DFT results

Within r2SCAN meta-GGA, ScAl3 (Pm-3m) (L12 structure, tension along [111] at a constant pressure of 8 GPa, other stresses relaxed, stress and strain taken relative to the hydrostatic state) is found to have a shortest interatomic distance d(Al–Al) at the highest stress for pairs that were neighbours before straining of 2.76 angstrom, a d_max(Al–Al) at peak stress over the neighbour pairs of the undeformed lattice of 3.34 angstrom, a smallest aluminum–scandium separation at maximum stress between atoms that were neighbours at zero strain of 2.76 angstrom and a max. Al-Sc interatomic distance at max. stress (zero-strain neighbor list) of 3.34 angstrom.